With PBE+D3(BJ), we obtain for a freestanding sheet of Sn3S2Se4 in Cm (1L) (remark: doubtful) a directional harmonic mean hole mass ⟨1/m_h*⟩⁻¹ of 0.423 m_0.
Calculations on Sr2ZrSnO6 in I4/m with GGA-PBE (remark: doubtful) yield a directional harmonic mean hole mass ⟨1/m_h*⟩⁻¹ of 2.356 m_0.
Calculations on MgCdZn2O4 in P3m1 with GGA-PBEsol yield a directional harmonic mean hole mass ⟨1/m_h*⟩⁻¹ of 0.604 m_0.
With GGA-PBE, we obtain for Rb4F2BrCl in P4/m (remark: doubtful) a directional harmonic mean hole mass ⟨1/m_h*⟩⁻¹ of 1.324 m_0.
Calculations on Na4CuPdF8 in P-1 with GGA-PBEsol (remark: doubtful) yield a directional harmonic mean hole mass ⟨1/m_h*⟩⁻¹ of 2.508 m_0.
Calculations on Mg3Cd3S3TeSe2 in P31m with LDA yield a directional harmonic mean hole mass ⟨1/m_h*⟩⁻¹ of 0.442 m_0, a highest Gamma-point phonon wavenumber of the calculated cell of 348.5 1/cm and an alloy formation enthalpy from the P3m1 parent compounds MgCdSTe and MgCdSSe of -2.087 meV/atom.
Calculations on SbPO4 in P21/m with PBE+D4 yield a directional harmonic mean hole mass ⟨1/m_h*⟩⁻¹ of 0.812 m_0.
Calculations on Ba2SrPbHf4O12 in I4/mmm with GGA-PBE (remark: doubtful) yield a directional harmonic mean hole mass ⟨1/m_h*⟩⁻¹ of 1.390 m_0.
With rVV10, we obtain for a sheet of Cu2SO4 in Fddd (1 layer) a directional harmonic mean hole mass ⟨1/m_h*⟩⁻¹ of 2.206 m_0.
Calculations on MgSiO3 in C2/m with LDA yield a directional harmonic mean hole mass ⟨1/m_h*⟩⁻¹ of 2.598 m_0.
Calculations on CdSnSi2O7 in C2 with mBJ yield a directional harmonic mean hole mass ⟨1/m_h*⟩⁻¹ of 1.918 m_0.
Calculations on a freestanding sheet of epsilon-InSe (3 layers thick) with PBE+D3(BJ) yield a directional harmonic mean hole mass ⟨1/m_h*⟩⁻¹ of 1.551 m_0.
With r²SCAN+D3(BJ), we obtain for a freestanding sheet of PbO in Pmn21 (2 layers thick) a directional harmonic mean hole mass ⟨1/m_h*⟩⁻¹ of 2.477 m_0.
With PBE+D3(BJ), we obtain for a freestanding sheet of Bi2Te3 in R-3m (3 layers thick) a directional harmonic mean hole mass ⟨1/m_h*⟩⁻¹ of 0.314 m_0.
With GGA-PBE, we obtain for Li2ScInO4 in I-4m2 a directional harmonic mean hole mass ⟨1/m_h*⟩⁻¹ of 0.866 m_0.
Calculations on a sheet of 2H-WSSe in P63mc (2 layers) with GGA-PBE yield a directional harmonic mean hole mass ⟨1/m_h*⟩⁻¹ of 1.181 m_0.